Simulation summary

With r2SCAN+rVV10, we obtain for layered hexagonal (held flat) Zn0.67Mg0.33O with Se on 2.08% of the anion sites (stress-free, one quasi-random Zn32Mg16O47Se cell) (remark: not checked against measurements) an energy relative to the wurtzite phase of 64.9 meV per formula unit. Calculations on an O atom (neighbours Ga at 1.80 Å (which has 4 O), In at 2.15 Å (6 O), In at 2.22 Å (6 O); 2.6 Å from the defect) at an O vacancy (charge 0; the missing O was bonded to 1 In, 2 Ga and 1 Zn; nearest metals Ga at 1.8 Å, In at 1.8 Å, Zn at 2.5 Å, Ga at 2.5 Å and Ga at 3.5 Å) in amorphous oxide with a metal composition of In:Ga:Zn = 3:2:1 with LAK with a full core hole on r2SCAN geometries (remark: such values missed their lab check; a learned potential made the glass) yield an E_onset(with defect) − E_onset(without defect) for the same atom's O K-edge absorption of 0.04 eV and a centre-of-gravity shift of the O K-edge absorption spectrum with respect to the same atom in the defect-free cell of 0.03 eV. Calculations on gaseous MnCp(CO)(PF3) (name: carbonyl(cyclopentadienyl)(trifluorophosphine)manganese) with ωB97M-V//ωB97X-D3(BJ) (remark: a ground state's spin is unsure) yield a Mn 3d weight in the hole orbital created by vertical ionization of 83 %, a C 2p weight in the hole orbital created by vertical ionization of 7 %, a P 3p weight in the hole orbital created by vertical ionization of 4 % and an RMS radius of the orbital vacated by vertical ionization of 1.3 Å. With optB86b-vdW on r2SCAN geometries, we obtain for the Nb_Ta defect in tantalum carbide (space group Fm3̄m, No. 225) (remark: not checked against measurements) a defect formation energy of dissolved Nb, chemical potentials fixed by bulk Nb and bulk Ta of 0.05 eV. With HSE06 hybrid DFT, we obtain for the Sn_Mg defect in magnesium oxide (charge +1, spin 1/2, about Oh symmetry, nucleus: Mg with 6 O at 2.09 to 2.11 Å, 5.96 Å from the atom with the most spin, mean of 12 alike) (remark: this charge is never the stable one; the isotropic part lacks core polarization) a ²⁵Mg isotropic hyperfine coupling constant of -0.59 MHz and a ²⁵Mg axial hyperfine parameter b (A∥ = a + 2b) of -0.02 MHz. Calculations on an O atom (bonded to 3 Ga and 1 Zn at 1.93 to 2.05 Å) in amorphous oxide with a metal composition of In:Ga:Zn = 1:4:1 (quenched structure 7, no defects) with HSE06 on r2SCAN geometries (remark: such values missed their lab check; a learned potential made the glass; the sign means little, as η is near 1) yield a ¹⁷O QCC (C_Q) of 1.17 MHz. Calculations on the recoil ejection of SiF2(OH) from the surface of rearranged form of amorphous SiO2 with OH, then modified (added HF: 4.1 per nm²) (kick along the outward normal to the group SiF2(OH) as a whole, which has 1 Si-O bond to the surface and whose Si lies 2.76 Å below the highest atom, 1.45 nm² cell at 0 K, one trajectory after a recoil of 15.33 eV) with r2SCAN molecular dynamics (remark: a learned potential made the glass) yield a force pulling the SiF₂(OH) fragment back toward the surface at 8.8 fs of 5.82 eV/Å, a force pulling the SiF₂(OH) fragment back toward the surface at 19.3 fs of 5.83 eV/Å, a force pulling the SiF₂(OH) fragment back toward the surface at 29.8 fs of 5.32 eV/Å, a force pulling the SiF₂(OH) fragment back toward the surface at 43.3 fs of 4.92 eV/Å, a force pulling the SiF₂(OH) fragment back toward the surface at 59.8 fs of 4.19 eV/Å and a force pulling the SiF₂(OH) fragment back toward the surface at 85.3 fs of 2.37 eV/Å. Calculations on an F atom (bonded to S; F-S 1.66 Å) of intact adsorbed SF4 on amorphous HfO₂ bearing 6.7 OH groups per square nanometer (adsorbed at a surface density of 0.84 × 10¹⁴ per cm²) with PBEsol ΔSCF on r2SCAN+rVV10 geometries (remark: not checked against measurements; one small patch, and a learned potential made the glass) yield an EB(F 1s) − EB(F 1s of gaseous SF₄, site bonded to S at 1.66 Å) of -1.39 eV. Calculations on aqueous [Pb(C6H4O7)(H2O)]²⁻ (distorted seesaw, singlet, ligand bound by 1 alcohol O and 2 carboxyl O; ligand, in any protonation state: citrate) with ωB97M-V/SMD//B3LYP-D4 with no outer waters yield a Wiberg bond index between Pb and the ligand alcohol O of 0.52, a lowest lead–carboxyl oxygen Wiberg bond order of 0.26, a highest Pb–O(carboxyl) Wiberg bond order of 0.35 and a Pb–OH₂ bond order (Wiberg) of 0.16. Calculations on an O atom (bonded to 1 Ga and 2 Zn at 1.82 to 2.00 Å) in gallium zinc oxide (amorphous, 1 Ga per 2 Zn) (quenched structure 7, no defects) with r2SCAN meta-GGA (remark: such values missed their lab check; a learned potential made the glass) yield a ¹⁷O QCC (C_Q) of 2.39 MHz and an asymmetry ηQ of the quadrupole coupling tensor of 0.72. Calculations on Au-doped Σ3 (111)[11̄0] symmetric tilt grain boundary in bcc Mo (0.69 nm² per solute atom) with DFT (PBEsol) (remark: the same calculation in r2SCAN missed its lab check) yield a minimum segregation energy over all sites, relative to a substitutional site in bulk Mo (negative if bound) of -1.41 eV. Calculations on the etch step (*N)2(*NH)Si(NH2) + HF(g) + H2O(g) → (*N)(*NH)SiF(NH2) + *NH + H2O(g) (HF breaking the Si-N back bond (to *N), with H2O as the proton's relay) on β-Si₃N₄(0001) with a NH₂ coverage of 6.0 nm⁻² and a NH coverage of 6.0 nm⁻² (simulation cell with a 1.50 nm² cross-section parallel to the surface) with r2SCAN+rVV10 (remark: not checked against measurements; a better way to the gas may need less) yield a ΔE_des of the gaseous product of 0.57 eV. Calculations on an O atom (neighbours Zn at 1.95 Å (which has 4 O), Zn at 1.97 Å (4 O), In at 2.17 Å (5 O), In at 2.48 Å (6 O)) in indium zinc oxide (amorphous, 1 In per 2 Zn) (pristine structure from quench run 6, 1 eV line broadening, absolute energy scale set by the measured peak of ZnO) with r2SCAN with a full core hole (remark: such values missed their lab check; a learned potential made the glass) yield an O K-edge absorption onset at a cross section of 0.25 Mb of 531.40 eV, an O K-edge XAS intensity-weighted average energy (IWAE, 528–548 eV) of 538.23 eV, a position of the 1st of 2 absorption peaks at the O K edge of 533.9 eV and an O K-edge NEXAFS peak energy (2nd peak out of 2) of 537.9 eV. With r2SCAN+rVV10, we obtain for a shorted metal-ferroelectric-metal structure of Pca2_1 Hf₀.₅Zr₀.₅O₂(001) with Ta(110) as top and bottom electrodes (8 cation planes thick, ordered alloy, bcc Ta strained to fit the film, abrupt single-domain model, polarization counted from cubic fluorite, polarized from bottom to top, with one O moved from the film's outermost layer into the electrode at the bottom interface, one per 79 Å², neutral cell, planes counted from the interface that the polarization points away from) (remark: not checked against measurements) an out-of-plane polar cation–anion displacement in cation layer 2 of 0.33 Å, an out-of-plane polar cation–anion displacement in cation layer 3 of 0.32 Å, an out-of-plane polar cation–anion displacement in cation layer 4 of 0.32 Å, an out-of-plane polar cation–anion displacement in cation layer 5 of 0.32 Å, an out-of-plane polar cation–anion displacement in cation layer 6 of 0.33 Å and an out-of-plane polar cation–anion displacement in cation layer 7 of 0.33 Å. With HSE06 (relaxed in HSE06), we obtain for a-In-Ga-Zn-O (In:Ga:Zn = 3:1:1) containing an Cl_i defect (at a site where it relaxes in charge state -1 to a chloride ion with one Cl–Ga bond of 2.47 Å and two Cl–In bonds of 2.68 and 2.92 Å, Fermi level at the CBM, relative to ½Cl₂) (remark: a learned potential made the glass; not checked against measurements; one site in one model) an E_f (q = -1) of 0.11 eV. With r2SCAN+rVV10 with HSE06 band edges, we obtain for the Agᵢ defect in gallium antimonide (at the chemical-potential limit giving the lowest formation energy, Δμ(Ag) = 0 eV (elemental reference)) (remark: an unsure finite-size correction; a lower state may be missing; not checked against measurements) a defect formation energy ΔHD,q (q = +1, EF = EV) of 1.04 eV and a formation energy with the Fermi level at midgap of 1.48 eV. Calculations on the reaction Si-C + HBr → Si-Br + H-C of one molecule with one Si-C bond in hydrogenated amorphous silicon carbide (SiC:H) with 42% H (modelled as Si40C44H60) (at one 1.88 Å bond picked as typical, with the attacked Si bonded to 3 C and 1 Si, and the leaving C to 2 H and 2 Si at angles of 101°, 113° and 116° to the bond, at the transition state) with r2SCAN+rVV10 (remark: the glass is a bond-switching model; other bonds change too; a higher saddle may lie on the way) yield a Bader charge on the attacked Si atom of 1.93 e, a leaving C Bader charge of -1.35 e, a Bader charge on the Br atom of the molecule of -0.48 e and a Bader charge q(H) of the transferred atom of 0.30 e. Calculations on Co(CO)₂(NO)/Co(0001) with rev-vdW-DF2 (remark: a ligand is bound by another atom than usual; some starts fell apart, so it may be short-lived) yield a nitrogen–oxygen bond length in the adsorbate of 1.28 Å. With PBEsol ΔSCF on r2SCAN+rVV10 geometries, we obtain for a surface Ta atom (bonded to 5 N, and to 2 C of the adsorbate; 0.6 Å below the adsorbate-free surface's top heavy atom; one of 2 alike) beside intact adsorbed benzene on bare, distorted (100) surface of cubic TaN (adsorbed at a surface density of 0.65 × 10¹⁴ per cm²) (remark: its lab check passed, but had no case like this; the thin slab distorts; the surface is metastable, as it has a lower form; the slab is probably too thin, so it may be 0.4 eV off) a XPS chemical shift of Ta 4f7/2 from the substrate component of -0.14 eV. With optB88-vdW//rev-vdW-DF2, we obtain for the reaction NiCp(NO)* → Ni(NO)* + (Cp)* on Ni(111) (remark: the same calculation in rev-vdW-DF2 missed its lab check; only an estimate, as no saddle converged) an activation energy from the adsorbed reactant of 0.73 eV and an apparent activation energy relative to the gas-phase reactant of -1.50 eV. Calculations on the reaction Sc* + 3 F* + CH3SH(g) → Sc vacancy + ScF2(SCH3)(g) + HF(g) at a top Sc atom (originally bonded to 5 F) on ScF₃(100) slab at its fivefold-coordinated site (simulation cell with a 1.62 nm² cross-section parallel to the surface) with rev-vdW-DF2//r2SCAN+rVV10 (remark: r2SCAN+rVV10 missed its lab check on which materials etch; includes a rearrangement of the surface; the vacancy's form may be peculiar to r2SCAN+rVV10) yield an overall energy of reaction per atom etched of 5.97 eV. Calculations on an ordered monolayer of the carboxylic acid C7HF5O2 (R-COOH → RCOO* + ½ H2, R = pentafluorophenyl) on bare RuAl(110) (3.19 molecules per nm², 2 per cell) with optB88-vdW on rev-vdW-DF2 geometries (remark: not checked against measurements; r2SCAN+rVV10's magnetism here may be an artefact; noisy by about 0.05 eV) yield a work function of the unfunctionalized surface of 4.92 eV. Calculations on an N atom (bonded to 1 H at 1.01 Å and 2 Si at 1.70 to 1.74 Å; 5.1 Å from the defect's centre; 2.9 Å into the amorphous Si3N4 from the other interface) at an N vacancy (charge -3; 5.8 Å into the amorphous Si3N4 from the interface) in a stack of SiO₂/Si₃N₄ stack with PBEsol ΔSCF on HSE06 geometries (remark: atoms' shifts narrowly missed their lab check; one small model of the interface; atoms move off their sites; a lower structure may be missing) yield an EB − ⟨EB⟩ for N 1s (average taken inside the amorphous Si₃N₄ without the defect) of -0.33 eV, an initial-state part of ΔEB(N 1s) w.r.t. the mean EB of interior sites in amorphous Si₃N₄ with the defect absent of -0.72 eV and a final-state contribution to the N 1s core-level shift relative to the mean line inside defect-free amorphous Si₃N₄ of 0.39 eV. With LC-ωPBE-D3(BJ)/SMD//B3LYP-D4, we obtain for the aqueous cleavage of the Si-O bond of Si(CH=CH2)(CH3)2-OSiH3 (a cluster model of a silylated oxide or low-k film) by F⁻ (3 further explicit waters, etchant at 1 mol/L, associative path) (remark: this method missed its lab check; the change with temperature is unreliable) a log10 of the reaction rate per bond in 1/s from the Eyring equation at 80 °C with 1 M etchant of -2.6.